{"compound": "wurtsalt ZnZrN₂", "system": "N-on-Zn antisite defect (N_Zn)", "method": "r2SCAN with HSE06 band edges", "classical activation energy for non-radiative capture of a hole by the defect with charge +2 [eV]": 0.04}
{"compound": "BaV₂TeO₈", "space_group": "P2₁/c, #14", "system": "H in an interstitial position (Hᵢ)", "method": "r2SCAN with HSE06 band edges", "classical activation energy for non-radiative capture of a hole by the defect with charge 0 [eV]": 0.43}
{"compound": "CaGeO₃ perovskite", "space_group": "Pnma, #62", "system": "Ge interstitial (Geᵢ)", "method": "r2SCAN with HSE06 band edges", "remark": "further charges may be stable", "classical activation energy for non-radiative capture of a hole by the defect with charge +2 [eV]": 0.22}
{"compound": "Ag2HfF6", "space_group": "P-62m", "system": "O on F's site, site 3f at 0.23 0 0", "method": "r2SCAN with HSE06 band edges", "remark": "further charges may be stable", "configuration-coordinate crossing-point barrier for electron capture by the 0 charge state [eV]": 0.23}
{"compound": "Mg₂Ti₃O₈", "space_group": "P6₃mc, #186", "system": "O interstitial (Oᵢ)", "method": "r2SCAN with HSE06 band edges", "remark": "further charges may be stable", "configuration-coordinate crossing-point barrier for electron capture by the +1 charge state [eV]": 0.27}
{"compound": "beta-NaFeO2-type CdGeN₂", "system": "N interstitial (Nᵢ)", "method": "r2SCAN with HSE06 band edges", "remark": "further charges may be stable", "configuration-coordinate crossing-point barrier for electron capture by the +2 charge state [eV]": 0.07}
{"compound": "Ag₂Mo₂O₇", "space_group": "P-1, #2", "system": "Fe substituting for Mo (Fe_Mo), crystallographic site 2i, (x, y, z) = (0.33, 0.32, 0.75)", "method": "r2SCAN with HSE06 band edges", "classical activation energy for non-radiative capture of a hole by the defect with charge -2 [eV]": 0.73}
{"compound": "AgZnVO₄", "space_group": "I-4, #82", "system": "F substituting for O (F_O)", "method": "r2SCAN with HSE06 band edges", "classical activation energy for non-radiative capture of a hole by the defect with charge 0 [eV]": 1.19}
{"compound": "Ba₃(VO)₂(PO₄)₄", "space_group": "P-1, #2", "system": "K substituting for Ba (K_Ba), crystallographic site 2i, (x, y, z) = (0.42, 0.79, 0.41)", "method": "r2SCAN with HSE06 band edges", "remark": "further charges may be stable", "configuration-coordinate crossing-point barrier for electron capture by the 0 charge state [eV]": 0.16}